DFT results

[PBEsol ΔSCF on HSE06 geometries] heterostructure of SiO₂ on 4H-SiC with (11̄00) substrate orientation, C atom (bonded to 1 C at 1.51 Å and 3 Si at 1.94 to 1.98 Å; bonded to the added C; 1.1 Å into the 4H-SiC from the interface) at interstitial C (charge +1; spin moment 1 μB; 0.9 Å into the 4H-SiC from the interface) in a stack (remark: atoms' shifts narrowly missed their lab check; one small model of the interface; the mean of any spin-split line; includes a wider rearrangement of the stack; atoms move off their sites): C 1s CLS vs. the mean BE inside defect-free 4H-SiC = 1.52 eV
[PBEsol ΔSCF on r2SCAN+rVV10 geometries] clean amorphous Al₂O₃, C atom (in C5H7O2; bonded to 3 H and C; one of 2 alike) of reacted acetylacetone (enol) (split into C5H7O2 (on Al) and H (on O)), coverage 0.90 per nm² (remark: not checked against measurements; one small patch, and a learned potential made the glass; other products may be lower): C 1s binding energy shift referenced to gas-phase 2,4-pentanedione (C bonded to 3 H and C), mean over 2 such atoms = 0.12 eV
[HSE06 ΔSCF on r2SCAN+rVV10 geometries] amorphous SiO₂ with surface densities of 2.1 OSi(CH3)3 and 2.1 OH per nm², C atom (in C5H9N2, which has no bond to the surface; bonded to H and 2 N) of reacted 1,3-dimethylimidazol-2-ylidene (turned into C5H9N2 (with H from the slab, with no bond to the surface)), coverage 0.69 per nm² (remark: not checked against measurements; one small patch, and a learned potential made the glass; the surface is metastable, as it has a lower form; other products may be lower): ΔE_B(C 1s) relative to C bonded to 2 N in gas-phase IMe = 2.21 eV
[r2SCAN ΔSCF on r2SCAN+rVV10 geometries] Si(100)-(2×1), with one F on each dimer atom, C atom (in C6H16NSi; bonded to H, N and 2 C; one of 2 alike) of reacted SiH3(NiPr2) (split into C6H16FNSi (with F from the slab, with no bond to the surface) and H (on Si)), coverage 0.85 per nm² (remark: not checked against measurements; other products may be lower): core-level C 1s binding-energy shift (relative to C bonded to H, N and 2 C in gaseous SiH3(NiPr2)) = -0.05 eV, initial-state part of the C 1s shift (relative to C bonded to H, N and 2 C in gaseous SiH3(NiPr2)) = 0.96 eV, final-state (screening) part of the C 1s shift (relative to C bonded to H, N and 2 C in gaseous SiH3(NiPr2)) = -1.01 eV
[PBEsol ΔSCF on r2SCAN+rVV10 geometries] hydroxylated monoclinic ZrO2(-111), with 4.5 bridging OH per nm², C atom (in C4H12HfN2; bonded to 3 H and N; one of 4 alike) of the adsorbed product of the step O-H* + O-Hf(NMe2)3* → (O)2Hf(NMe2)2* + HNMe2 (earlier: Hf(NMe2)4 binds at O-H and loses NMe2 as HNMe2), coverage 0.75 per nm² (remark: not checked against measurements; the product may have lower forms): C 1s binding-energy shift relative to gas-phase Hf(NMe2)4 (C bonded to 3 H and N), averaged over 8 atoms of this kind = -0.83 eV
[r2SCAN ΔSCF on r2SCAN+rVV10 geometries] clean amorphous HfO₂, C atom (in C2H5O; bonded to 2 H, O and C) of reacted EtOH (split into C2H5O (on Hf) and H (on O)), coverage 0.84 per nm² (remark: not checked against measurements; one small patch, and a learned potential made the glass; other products may be lower): C 1s core-level shift (CLS) vs. gas-phase EtOH C bonded to 2 H, O and C = -0.70 eV, initial-state part of the C 1s shift (relative to C bonded to 2 H, O and C in gaseous EtOH) = 0.72 eV, final-state (screening) part of the C 1s shift (relative to C bonded to 2 H, O and C in gaseous EtOH) = -1.42 eV